First-principles data

α-quartz SiO2(0001) with 9.7 F per nm², etch step (*O)SiF3 + CHF3(g) → *OCHF2 + SiF4(g) (CHF3 breaking the last Si-O back bond; once the site has reacted with 1 HF), 1.44 nm² cell | r²SCAN+rVV10 (remark: one edge is a state of the slab's back) | highest occupied level of the slab (before the step, relative to vacuum) -9.24 eV | lowest unoccupied level of the slab (before the step, relative to vacuum) -2.68 eV | highest occupied level of the slab (after the step, with any gaseous product gone, relative to vacuum) -9.23 eV | lowest unoccupied level of the slab (after the step, with any gaseous product gone, relative to vacuum) -2.70 eV
β-Si3N4(0001) (NH2: 6.0 nm⁻², NH: 6.0 nm⁻²), etch step (*N)SiF3 + H(g) → *N• + SiHF3(g) (H• breaking the last Si-N back bond, from the Si side; once the site has reacted with 2 HF), A_cell = 1.50 nm² | r²SCAN+rVV10 | highest occupied level of the slab (before the step, relative to vacuum) -4.72 eV | lowest unoccupied level of the slab (before the step, relative to vacuum) -0.74 eV | highest occupied level of the slab (after the step, with any gaseous product gone, relative to vacuum) -4.35 eV | lowest unoccupied level of the slab (after the step, with any gaseous product gone, relative to vacuum) -3.46 eV
amorphous Ta2O5 with 4.7 OH per nm², reaction O-H* + O-Hf(C5H5)(NMe2)2* → (O)2Hf(C5H5)(NMe2)* + HNMe2 (later ligand exchange; following O-H* + HfCp(NMe2)3 → O-Hf(C5H5)(NMe2)2* + HNMe2; the grafted Hf is bonded to one O of the surface), 1.27 nm² cell | r²SCAN+rVV10 (remark: one patch of a glass that a learned potential made; the starting surface has a lower form) | highest occupied level of the slab (before the step, relative to vacuum) -5.38 eV | lowest unoccupied level of the slab (before the step, relative to vacuum) -2.60 eV | change in the cell's outward dipole (at the transition state, from the surface before the step) 0.22 e Å | Hirshfeld charge of the reacting O atom (at the transition state) -0.39 e
Si(100) p(2×2) with buckled dimers and no adsorbates, reaction SiMe3(NHSiMe3) → SiMe3* + NHSiMe3* (dissociative adsorption), A_cell = 1.18 nm² | r²SCAN+rVV10 (remark: its k-points omit Γ, so the gap may be too wide) | highest occupied level of the slab (before the step, relative to vacuum) -5.35 eV | lowest unoccupied level of the slab (before the step, relative to vacuum) -4.90 eV
hydrogen-terminated germanium (110) with one Ge-H bond per top-layer atom, etch step (*Ge)(*GeH)GeCl2 + HCl(g) → (*Ge)GeCl3 + *GeH2 (HCl breaking the Ge-Ge chain bond; once the site has reacted with 1 HCl), A_cell = 1.36 nm² | r²SCAN+rVV10 (remark: its k-points omit Γ, so the gap may be too wide) | highest occupied level of the slab (before the step, relative to vacuum) -5.36 eV | lowest unoccupied level of the slab (before the step, relative to vacuum) -3.64 eV
NH2/OH/NH-terminated a-Si2N2O (1.7, 3.4 and 3.4 groups/nm², respectively), etch step (*N)(*O)2SiF + HF(g) + NH3(g) → (*N)(*O)SiF2 + *OH + NH3(g) (HF breaking the Si-O back bond, with NH3 as the proton's relay), reactive Si (initial bond lengths to F, O, O, N of 1.59, 1.62, 1.62, 1.70 Å), scission of the 1.62 Å bond, 1.18 nm² supercell | r²SCAN+rVV10 (remark: its edge-sharing tetrahedra may be unusually reactive; one patch of a glass that a learned potential made; one site of one small amorphous model; the surface is metastable, as it has a lower form) | highest occupied level of the slab (after the step, with any gaseous product gone, relative to vacuum) -6.10 eV | lowest unoccupied level of the slab (after the step, with any gaseous product gone, relative to vacuum) -1.58 eV | change in the cell's outward dipole (after the step, with any gaseous product gone, from the surface before the step) -0.04 e Å
(2×1) Si0.5Ge0.5(100) with one hydrogen atom chemisorbed on each atom of the surface dimers, etch step (*GeH)(*Si)2SiH + F2(g) → (*Si)2SiHF + *GeHF (F2 breaking the Si-Ge dimer bond), Si site with initial bond lengths Si–H 1.49 Å, Si–Si 2.35 and 2.36 Å, Si–Ge 2.46 Å, cleavage of the 2.46 Å bond, 1.22 nm² surface cell | r²SCAN+rVV10 (remark: its k-points omit Γ, so the gap may be too wide; one random arrangement of the alloy) | highest occupied level of the slab (before the step, relative to vacuum) -5.06 eV | lowest unoccupied level of the slab (before the step, relative to vacuum) -3.38 eV | highest occupied level of the slab (after the step, with any gaseous product gone, relative to vacuum) -5.37 eV | lowest unoccupied level of the slab (after the step, with any gaseous product gone, relative to vacuum) -3.67 eV